Computed values

According to r²SCAN, an O vacancy (charge +2) in In-Ga-O in the amorphous phase (In:Ga at. ratio 1:1) (remark: not checked against measurements; a learned potential made the glass; without the cell's charged background, about 0.2 eV higher per unit of positive charge; with the core hole its sign may differ; some sites aren't minima in HSE06; some sites include a lasting rearrangement of the glass) has a defect-induced change in the average initial-state 1s binding energy of the same oxygen atoms within 4 Å of the defect (mean across 38 sites) of 0.16 eV, an initial-state O 1s ⟨E<sub>B</sub>(with defect) − E<sub>B</sub>(without defect)⟩ over the same O atoms within 4 Å of the defect (minimum of 38 sites) of -0.10 eV and an initial-state O 1s BE shift (avg. over O within 4 Å of the defect vs. same atoms without it, max. of 38 sites) of 0.46 eV.